First-principles data

At the r2SCAN+rVV10 level, the reaction O-H* + Si(nPr)Cl3 → O-Si(nPr)Cl2* + HCl (Si(nPr)Cl3 = trichloro(propyl)silane) on a-Al2O3 with a surface OH coverage of 7.2 per nm² (1.11 nm² surface unit cell) (remark: this method missed its lab check on barriers; a lower path may exist; an adduct forms first, over the path's highest saddle; one patch of a glass that a learned potential made; the slab has a lower form) shows a transition-state energy of an earlier step on adsorption (relative to the separated reactants) of -0.55 eV.